BEEF-vdW predicts that an InNi2U2(100) slab (P4/mbm) (7.4 Å film) has a theoretical energy band gap of 0.00 eV. HSE06 gives a hexagonal Laves phase Re2Lu(10-10) slab (9.2 Å film) a theoretical energy band gap of 0.00 eV. HSE06 predicts that a Zn2SiO4(100) slab (I-42m) (7.1 Å film) has a theoretical energy band gap of 4.31 eV. Experiment gives bulk Zn2SiO4 (willemite, R-3) a band gap of 5.4 eV. HSE06+D3 predicts that a two-dimensional (2D) nanosheet of SnHfS4 (Pmc2_1) (2 layers) has a theoretical energy band gap of 1.23 eV. HSE06 predicts that a thin (100)-oriented layer of In6Y (about 10 Å thick, with Zn for the outermost In) has a theoretical energy band gap of 0.00 eV. rVV10 predicts that a two-dimensional (2D) nanosheet of Bi3Te4 (R-3m) (2 layers) has a theoretical energy band gap of 0.00 eV. HSEsol predicts that Cd2GeSe4 (Fmm2) has a theoretical energy band gap of 2.19 eV. r²SCAN gives a Ga4Ca(100) slab (I4/mmm) (6.5 Å film) a theoretical energy band gap of 0.00 eV. HISS gives a thin (10-10)-oriented layer of Al3Pd2RhHf3 (about 12 Å thick (on the ordered crystal's own axes), with Ag for the outermost Pd) a theoretical energy band gap of 0.00 eV. HSE12s gives Al4Co6NiCu (I4/mmm) (remark: doubtful: the cell isn't fully relaxed) a theoretical energy band gap of 0.00 eV. HISS predicts that a (10-10) film of Hf2Co3Ge (about 9 Å thick (on the ordered crystal's own axes)) has a theoretical energy band gap of 0.00 eV. r²SCAN predicts that a thin (100)-oriented layer of AgNbHf (about 8 Å thick) has a theoretical energy band gap of 0.00 eV.